Calculated properties

- Fe2PdPt (P4/mmm): HSE06 computed band gap 0.00 eV
- SrBi4Fe5O15 (P1): HSE06 computed band gap 1.07 eV
- SrRh2Si2 (I4/mmm): HSE06 computed band gap 0.00 eV
- AgSO4 (P-1): HSE06 computed band gap 2.00 eV
- C16H15N3S2 (P-1): HSE06 computed band gap 2.72 eV
- Cs3Pb2F9 (P-3m1): HSE06 computed band gap 0.00 eV
- Tl2MnSb2S6 (C2/m): HSE06 computed band gap 0.00 eV
- Pt2Au (P-3m1): r2SCAN computed band gap 0.00 eV
- Mg5Zn6Al (Immm): r2SCAN computed band gap 0.00 eV
- Nb4Co5Sb5 (I-4): HSE06 computed band gap 1.48 eV
- KSrCu2Cl6 (P-1): r2SCAN+rVV10 computed band gap 0.00 eV
- TlAgPbF6 (P4_2nm): HSE06 computed band gap 3.43 eV
- Y3Pt4In4 (Immm): r2SCAN computed band gap 0.00 eV
- Tl2ScPaSe4 (P2/m): HSE06 computed band gap 0.00 eV
- Ba2CaMnO6 (C2/c): HSE06 computed band gap 0.07 eV
- Zn2NI (Pnma): GW (G₀W₀@r2SCAN) computed band gap 3.32 eV
- Y3BSe2 (Fddd): HSE06 computed band gap 0.00 eV
- ordered Cs2Te0.5Se0.5 (P4/mmm): r2SCAN+rVV10 computed band gap 2.01 eV
- Pt2RhSb (P4/mmm): HSE06 computed band gap 0.00 eV
- HoHO (F-43m): HSE06 (remark: 4f levels left out) computed band gap 4.99 eV
- Mg7Pt2Au2 (Imm2): r2SCAN computed band gap 0.00 eV
- Tl2BiSbSe4 (Imma): r2SCAN+rVV10 computed band gap 0.00 eV
- MgCrP2O7 (C2): HSE06 computed band gap 4.14 eV
- Li6WN4 (P4_2/nmc): HSE06 computed band gap 4.30 eV